DFT results

crystal & case & functional & remark & result \\
\hline
CH3OH(a) → CH2OH(a) + H(a) on the Mo(321) facet & - & r2SCAN+rVV10//rev-vdW-DF2 & the same calculation in rev-vdW-DF2 missed its lab check & Ea from the adsorbed reactant 0.69 eV; energy of the activated complex relative to the reactant in the gas phase -0.50 eV \\
splitting of surface-bound N2H4 into surface-bound NH2NH and H on the ruthenium (0001) surface already carrying 1.9 ethylcyclopentadienyl ligands per square nanometer & cell cross-section 1.59 nm^2 & optB88-vdW//rev-vdW-DF2 & the same calculation in rev-vdW-DF2 missed its lab check on clean surfaces' barriers & Ea from the adsorbed reactant 0.82 eV; reverse barrier height, Eb,rev, from products at infinite separation on the surface 1.73 eV \\
CH2OH(a) → CHOH(a) + H(a) on IrAl(110)-Al/Ir & - & optB88-vdW//rev-vdW-DF2 & the same calculation in rev-vdW-DF2 missed its lab check & Ea from the adsorbed reactant 0.75 eV \\
CCOH(a) → CCO(a) + H(a) on the Ir(211) facet & - & r2SCAN+rVV10//rev-vdW-DF2 & the same calculation in rev-vdW-DF2 missed its lab check & Ea from the adsorbed reactant 1.18 eV \\
the reaction SiF* → F* + Si* on Si-terminated TaSi2(10-12) & - & r2SCAN+rVV10//rev-vdW-DF2 & the same calculation in rev-vdW-DF2 missed its lab check; the surface itself rearranges; the barrier may be too low, as DFT didn't follow the whole path; a much lower path may exist & Ea from the adsorbed reactant 1.46 eV \\
the reaction Al(C2H5)Cl2* → AlCl2* + C2H5* on Al-terminated θ-CuAl2(001) & - & rev-vdW-DF2 & this method missed its lab check & Ea from the adsorbed reactant 0.66 eV; energy of the activated complex relative to the reactant in the gas phase -1.04 eV \\
elementary step *PH3 → *PH2 + *H on the Ni/Si-terminated (010) facet of NiSi in the cell setting with b < a < c & - & rev-vdW-DF2 & this method missed its lab check & Ea from the adsorbed reactant 0.42 eV; energy of the activated complex relative to the reactant in the gas phase -0.60 eV \\
the reaction Al(CH3CH(CH2)CH3)F* → AlF* + CH3CH(CH2)CH3* on Al/Ni-terminated NiAl(110) & - & RPBE//rev-vdW-DF2 & - & Ea from the adsorbed reactant 1.10 eV \\
splitting of chemisorbed SiBrCl into adsorbed SiCl and a bromine adatom on Si-terminated NbSi2(10-12) & - & r2SCAN+rVV10//rev-vdW-DF2 & the same calculation in rev-vdW-DF2 missed its lab check; the saddle has no imaginary mode on a rigid slab; the surface itself rearranges & Ea from the adsorbed reactant 0.00 eV \\
the reaction CH2C(O)CHC(CH2)O* → CH2C(O)CHC(CH)O* + H* on Rh(111) precovered with 4.0 N per nm² & 1.01 nm² cell & r2SCAN+rVV10//rev-vdW-DF2 & the same calculation in rev-vdW-DF2 missed its lab check on clean surfaces' barriers; the slab's lower magnetic state isn't used & Ea from the adsorbed reactant 1.38 eV; reverse barrier height, Eb,rev, from products at infinite separation on the surface 0.40 eV; ΔETS relative to the clean surface (gas-phase reference for both) 0.44 eV \\
dissociation of adsorbed HI into adsorbed H and I on Si-terminated tetragonal MoSi2(112) & - & r2SCAN+rVV10//rev-vdW-DF2 & the same calculation in rev-vdW-DF2 missed its lab check & Ea from the adsorbed reactant 0.07 eV; energy of the activated complex relative to the reactant in the gas phase -0.27 eV \\
AlBr2I(a) → AlBrI(a) + Br(a) on Al3Sc(111)-Al/Sc & - & rev-vdW-DF2 & this method missed its lab check & Ea from the adsorbed reactant 0.23 eV; energy of the activated complex relative to the reactant in the gas phase -2.04 eV \\
the reaction Al(C2H5)3I* → Al(C2H5)3* + I* on Al-terminated Al3Ti(110) & - & rev-vdW-DF2 & this method missed its lab check; only an estimate, as no saddle converged; a reactant or product has no intact minimum & Ea from the adsorbed reactant 0.32 eV \\